Simulation summary

## gas-phase abstraction Ni(tmeda)Cl2 + CH3 → Ni(CH3N(CH2)CH2CH2N(CH3)CH3)Cl2 + CH4, tmeda: tetramethylethylenediamine
PBE0-D3(BJ)//ωB97X-D3(BJ) results
remark: the same calculation in ωB97M-V missed its lab check on transition metals' reaction enthalpies; spin-contaminated
enthalpy change of the reaction at 298 K: -94.9 kJ mol⁻¹

## gas-phase formation of BHCl2 and SiHCl3 from BCl3 and SiH2Cl2 via ligand exchange
CCSD(T)//ωB97X-D3(BJ) results
remark: not checked against measurements
enthalpy change of the reaction at 298 K: -21.2 kJ mol⁻¹

## gas-phase reaction Co(acac)3 → Co(acac)2 + acac, acac: acetylacetonate
r2SCAN-D4//PBE0-D3(BJ) results
remark: not checked against measurements
reaction enthalpy ΔrH at T = 298 K: 248.6 kJ mol⁻¹

## gas-phase ligand exchange Cu(acac)2 + SiH2Cl2 → CuH(acac) + SiHCl2OC(CH3)(CHC(CH3)(O)), acac: acetylacetonate
PW6B95-D3(BJ)//ωB97X-D3(BJ) results
remark: not checked against measurements
enthalpy change of the reaction at 298 K: 74.9 kJ mol⁻¹

## gas-phase reaction Ru(C2H5)Cp(CO)2 → RuHCp(CO)2 + C2H4
rev-vdW-DF2//PBE0-D3(BJ) results
remark: not checked against measurements
reaction enthalpy ΔrH at T = 298 K: 64.2 kJ mol⁻¹

## formation of Cu(SiH2I) from CuI and SiH2 via gas-phase insertion
r2SCAN-D4//ωB97X-D3(BJ) results
remark: the same calculation in ωB97M-V missed its lab check on transition metals' reaction enthalpies
enthalpy change of the reaction at 298 K: -242.5 kJ mol⁻¹

## gas-phase reaction ZnBr2 + HF → ZnFBr + HBr
PBE0-D3(BJ) results
remark: not checked against measurements
reaction enthalpy ΔHr at T = 298 K: 79.8 kJ mol⁻¹
entropy of reaction, ΔS_rxn (T = 298 K, P = 1 bar): 11 J/(mol K)

## gas-phase reaction Al(dmap)I2 → Al(CH3)I2 + CH3N(CH3)CH2CHO, dmap: 1-dimethylamino-2-propoxide
optB88-vdW//PBE0-D3(BJ) results
remark: not checked against measurements
reaction enthalpy ΔrH at T = 298 K: 276.5 kJ mol⁻¹

## the gas-phase reaction Al(CH3O)I2 → Al(CH3O)I + I
ωB97M-V//PBE0-D3(BJ) results
remark: not checked against measurements
reaction enthalpy ΔrH at T = 298 K: 329.2 kJ mol⁻¹

## gas-phase protolysis RuCp2 + N2H4 → Ru(NH2NH)Cp + CpH
PW6B95-D3(BJ)//ωB97X-D3(BJ) results
remark: the same calculation in ωB97M-V missed its lab check on transition metals' reaction enthalpies
enthalpy change of the reaction at 298 K: 235.0 kJ mol⁻¹

## gas-phase reaction Ti(N(CH3)2)4 → Ti(CH3NCH2)(N(CH3)2)2 + HN(CH3)2
RPBE//PBE0-D3(BJ) results
remark: not checked against measurements
reaction enthalpy ΔrH at T = 298 K: 155.3 kJ mol⁻¹

## the gas-phase reaction cyclo[C(CH2CH3)(SiI3)CHCHCHCH] → cyclo[C(CH2CH3)(SiI2)CHCHCHCH] + I
ωB97M-V//PBE0-D3(BJ) results
remark: not checked against measurements
reaction enthalpy ΔrH at T = 298 K: 285.0 kJ mol⁻¹

## gas-phase reaction GeMe3(OEt) → GeHMe3 + MeCHO
CCSD(T)//PBE0-D3(BJ) results
remark: not checked against measurements
reaction enthalpy ΔHr at T = 298 K: 106.2 kJ mol⁻¹

## addition channel of the gas-phase MoO2F2 + HCl reaction leading to MoO(OH)ClF2
PBE0-D3(BJ)//ωB97X-D3(BJ) results
remark: not checked against measurements
enthalpy change of the reaction at 298 K: -29.0 kJ mol⁻¹

## gas-phase reaction WOF → WO + F
r2SCAN+rVV10//PBE0-D3(BJ) results
remark: spin-orbit coupling is treated only roughly; a ground state's spin is unsure
reaction enthalpy ΔrH at T = 298 K: 614.8 kJ mol⁻¹

## gas-phase abstraction Ir(MeCp)(chd) + CH3 → Ir(cyclo[C(CH2)CHCHCHCH])(chd) + CH4, chd: 1,3-cyclohexadiene
r2SCAN-D4//ωB97X-D3(BJ) results
remark: the same calculation in ωB97M-V missed its lab check on transition metals' reaction enthalpies
enthalpy change of the reaction at 298 K: -57.8 kJ mol⁻¹

## gas-phase reaction Si(tBu)Cl3 → SiHCl3 + Me2C=CH2
ωB97M-V//PBE0-D3(BJ) results
remark: not checked against measurements
reaction enthalpy ΔHr at T = 298 K: 129.8 kJ mol⁻¹
ΔG_rxn at 298 K and 1 bar: 76 kJ mol⁻¹
ΔG_rxn at 500 K and 1 bar: 38 kJ mol⁻¹
ΔG_rxn at 700 K and 1 bar: 1 kJ mol⁻¹

## the gas-phase reaction Al(hfac)(CH3)2 → Al(hfac)(CH3) + CH3, hfac: hexafluoroacetylacetonate
ωB97M-V//PBE0-D3(BJ) results
remark: not checked against measurements
reaction enthalpy ΔrH at T = 298 K: 257.5 kJ mol⁻¹

## gas-phase reaction AlHBr2 → AlBr2 + H
optB88-vdW//PBE0-D3(BJ) results
remark: not checked against measurements
reaction enthalpy ΔrH at T = 298 K: 331.6 kJ mol⁻¹

## the gas-phase reaction SiH2I2 + H2O → SiHI2(OH) + H2
PBE0-D3(BJ) results
reaction enthalpy ΔHr at T = 298 K: -81.4 kJ mol⁻¹
entropy of reaction, ΔS_rxn (T = 298 K, P = 1 bar): -24 J/(mol K)

## gas-phase abstraction Ir(acac)(cod) + H → Ir(cyclo[CH2CH2CHCHCH2CHCHCH])(acac) + H2, acac: acetylacetonate, cod: 1,5-cyclooctadiene
PBE0-D3(BJ)//ωB97X-D3(BJ) results
remark: the same calculation in ωB97M-V missed its lab check on transition metals' reaction enthalpies
enthalpy change of the reaction at 298 K: -48.3 kJ mol⁻¹

## gas-phase reaction HF + Si(OH)(OSiH3)3 → H2O + SiF(OSiH3)3, second reactant: a molecular model of a lone silanol; surface modeled: silica
r2SCAN-D4//ωB97X-D3(BJ) results
remark: not checked against measurements
enthalpy change of the reaction at 298 K: -40.6 kJ mol⁻¹

## gas-phase formation of In(C2H5)Cl2 and Zn(C2H5)Cl from InCl3 and Zn(C2H5)2 via ligand exchange
CCSD(T)//ωB97X-D3(BJ) results
remark: not checked against measurements
enthalpy change of the reaction at 298 K: -64.9 kJ mol⁻¹

## the gas-phase reaction TaCl4(OEt) → TaCl4(OH) + C2H4
PBE0-D3(BJ) results
remark: not checked against measurements
reaction enthalpy ΔHr at T = 298 K: 95.2 kJ mol⁻¹
entropy of reaction, ΔS_rxn (T = 298 K, P = 1 bar): 154 J/(mol K)

## gas-phase reaction Ta(NMe2)5 + H2 → TaH(NMe2)4 + HNMe2
ωB97M-V//PBE0-D3(BJ) results
remark: not checked against measurements
reaction enthalpy ΔHr at T = 298 K: 53.8 kJ mol⁻¹
ΔG_rxn at 298 K and 1 bar: 31 kJ mol⁻¹
ΔG_rxn at 500 K and 1 bar: 17 kJ mol⁻¹
ΔG_rxn at 700 K and 1 bar: 5 kJ mol⁻¹

## gas-phase reaction Ru(hfac)2(CO)2 + NH3 → Ru(NH2)(hfac)(CO)2 + Hhfac, hfac: hexafluoroacetylacetonato
r2SCAN-D4//PBE0-D3(BJ) results
remark: not checked against measurements
reaction enthalpy ΔHr at T = 298 K: 145.1 kJ mol⁻¹

## gas-phase abstraction reaction of IrCl3 with CH3 to give IrCl2 and CH3Cl
PW6B95-D3(BJ)//ωB97X-D3(BJ) results
remark: the same calculation in ωB97M-V missed its lab check on transition metals' reaction enthalpies; strong spin-orbit coupling is left out
enthalpy change of the reaction at 298 K: -110.7 kJ mol⁻¹

## gas-phase reaction OCHNCO → NHCO + CO
ωB97M-V//PBE0-D3(BJ) results
remark: not checked against measurements
reaction enthalpy ΔrH at T = 298 K: -5.9 kJ mol⁻¹

## gas-phase reaction Sc(OiPr)3 + NH3 → Sc(NH2)(OiPr)2 + iPrOH
ωB97M-V//PBE0-D3(BJ) results
remark: not checked against measurements
reaction enthalpy ΔHr at T = 298 K: 73.0 kJ mol⁻¹
ΔG_rxn at 298 K and 1 bar: 66 kJ mol⁻¹
ΔG_rxn at 500 K and 1 bar: 58 kJ mol⁻¹
ΔG_rxn at 700 K and 1 bar: 50 kJ mol⁻¹

## silyl-transfer reaction MoO2Cl2 + Si2Cl6 → MoO2(SiCl3)Cl + SiCl4 in the gas phase
ωB97M-V//ωB97X-D3(BJ) results
remark: not checked against measurements; a species has a lower, rearranged form
enthalpy change of the reaction at 298 K: 17.2 kJ mol⁻¹
ΔG_rxn (100 °C, 1 bar): 15.5 kJ mol⁻¹
ΔG_rxn (200 °C, 1 bar): 15.1 kJ mol⁻¹
ΔG_rxn (300 °C, 1 bar): 14.8 kJ mol⁻¹
ΔG_rxn (400 °C, 1 bar): 14.4 kJ mol⁻¹

## the gas-phase reaction Al(CH3)3 + Si(NH2)(OSiH3)3 → Al(CH3)2(NH2) + Si(CH3)(OSiH3)3, second reactant: a molecular model of an amino group on oxide; surface modeled: silicon oxynitride
r2SCAN-D4//ωB97X-D3(BJ) results
remark: not checked against measurements
enthalpy change of the reaction at 298 K: -41.0 kJ mol⁻¹

## gas-phase reaction SiCl3N(C(CH3)(NCH(CH3)2))(CH(CH3)2) → CH3CH(CH3)NC(CH3)NC(CH3)CH3 + SiHCl3
RPBE//PBE0-D3(BJ) results
remark: not checked against measurements
reaction enthalpy ΔrH at T = 298 K: 79.1 kJ mol⁻¹